Calculated properties

formula & symmetry & method & result \\
\hline
Mn2 Pt9 Ta1 & P4/mmm & r2SCAN meta-GGA & nearest neighbours (Mn–Pt) 2.74 Å; nearest neighbours (Pt–Pt) 2.77 Å; nearest neighbours (Ta–Pt) 2.77 Å \\
Cl6 Eu2 K1 & P$\bar{3}$1m & r2SCAN+rVV10 & energy of formation -2.58 eV per atom \\
La2Sc4Sn3O2 & I4/mmm & r2SCAN meta-GGA & resistivity times mean free path along worst axis 102 ×10⁻¹⁶ Ω m²; spin polarisation of current 47 % \\
Al1 Fe1 Ta6 & Pm$\bar{3}$ & r2SCAN meta-GGA & volume 16.9 Å³ per atom \\
Au2 Pb1 S4 & I4$_1$/a & r2SCAN meta-GGA & distance to the next valence band 0.23 eV \\
Co1 Cu1 Ga1 La2 & P2$_1$/m & r2SCAN meta-GGA & volume 22.9 Å³ per atom \\
Al1 N2 S1 Ti4 & P$\bar{6}$m2 & r2SCAN meta-GGA & mean Bader charge (Al) -0.84 e; mean Bader charge (Ti) 1.50 e; mean Bader charge (N) -1.91 e; mean Bader charge (S) -1.34 e \\
Ba2P2TeO9 & P-1 & r2SCAN meta-GGA & hole mass (at 18° from [1−10]) 2.6 m_e; hole mass (at 10° from [10−1]) 5.7 m_e; hole mass (at 11° from [111]) 16 m_e \\
Ca1 La1 Mg1 & P4/nmm & r2SCAN meta-GGA & log moment slope with log volume 1.46; hydrostatic bulk modulus 24.7 GPa \\
Ir6 Ta1 W1 & P4/mmm & r2SCAN meta-GGA & states at the Fermi level 0.38 per eV per atom \\
Hf3 Si2 & P4/mbm & r2SCAN meta-GGA & states at the Fermi level 0.64 per eV per atom \\
Cr1 O6 Pt1 Rh1 & P$\bar{3}$1c & r2SCAN meta-GGA & electrons per atom (filled shells, O 2p) 4.8; band centre from the Fermi level (filled shells, O 2p) -4.45 eV \\